First-principles data

[DFT-r2SCAN] orthorhombic MgSiN2 (No. 33), K interstitial: volume that one added K atom takes up = 23.2 Å³, change of the cell's net moment with one K atom added = 0.00 μB